Simulation summary

formula & system & functional & remark & stable charge from the valence band maximum to the conduction band minimum of Si$_{0.75}$Ge$_{0.25}$ [e] \\
\hline
germanium vacancy close to the interface between SiO$_2$ and Si$_{0.75}$Ge$_{0.25}$(001) strained to the Si lattice constant & 0.5 Å into Si$_{0.75}$Ge$_{0.25}$ from interface 1, local environment 1 Ge + 3 Si & DFT (r2SCAN) & one site in one model; shallow levels aren't counted; includes a wider rearrangement of the stack & 0.00 \\
a regular Si atom (as a self-trapping site) near the interface of HfO2/SiO2 on Si0.75Ge0.25(001) strained to Si & 0.9 Å into the amorphous SiO2 from interface 3, the second interface of SiO2 with HfO2, at a site bonded to 4 O & DFT (r2SCAN) & one site in one model; shallow levels aren't counted & 0.00 \\